DFT-LDA gives InAlO3 (R32) a mean electron mass of 0.26 m_e.

GGA-PBEsol gives Mn2Pd3Ag3 (I4mm, No. 107) (remark: doubtful: it includes the strain energy of another functional's geometry) an energy of formation of -0.04 eV/atom.

GFN1-xTB (tight binding) predicts that Ga4PAs2Sb (Pmm2) (remark: without LO-TO splitting) has a top optical phonon of 301 cm-1.

AM05 predicts that Cu3PS3 (R3c, No. 161) (remark: doubtful: it includes the strain energy of another functional's geometry) has an energy of formation of -0.11 eV/atom.